Calculated properties

With GGA-PBEsol, we obtain for Rh2WTi [P4/mmm] (+1.6% biaxial strain in the (001) plane) a strain along the (001) plane normal of -1.513 %.
With GGA-PBE, we obtain for β-lead difluoride (+2.4% biaxial strain in the (001) plane, other dimensions held) a theoretical minimum vertical band gap of 4.463 eV. In experiments on unstrained PbF2 (CaF2 type, Fm-3m), the band gap is 5.0 eV (approximate).
With GGA-PBEsol, we obtain for tetragonal BaTiO3 [P4mm] (+1.5% biaxial strain in the (001) plane, other dimensions held) a theoretical minimum vertical band gap of 2.125 eV. In experiments on unstrained BaTiO3 (P4mm), the smallest direct gap is 3.05 eV (298 K, optical absorption).
With r²SCAN+D3(BJ), we obtain for Cd2SnMgO4 [P4mm] a mean atomic volume of 14.0 Å³ per atom.
With GGA-PBEsol, we obtain for Zr2PbBaO6 [P4/mmm] a ΔEf of -2.95 eV atom⁻¹.
With MACE-MPA-0+D3(BJ) (machine-learned potential), we obtain for ordered In0.875Ga0.125P0.75As0.25 [Pm] a ΔEf of -0.20 eV atom⁻¹.
With PET-OMat-S (machine-learned potential), we obtain for HfZr2TiSi4 [Pm] a mean atomic volume of 16.9 Å³ per atom.
With SevenNet-l3i5 (machine-learned potential), we obtain for an atomically thin sheet of ordered GeS0.5Se0.5 (remark: without LO-TO splitting) a top zone-centre optical mode of 264 cm⁻¹.